DFT results

the reaction CHC(C)C* → CCC* + CH* on Ru(10-15) by optB88-vdW//rev-vdW-DF2 (remark: not checked against measurements) => energy change of the surface reaction, each species adsorbed on its own -0.82 eV
CHCHC(O)CHCHCCH* → CHCHC(O)CHCHC* + CH* on Mo(110) by r²SCAN+rVV10//rev-vdW-DF2 (remark: not checked against measurements) => energy change of the surface reaction, each species adsorbed on its own -0.60 eV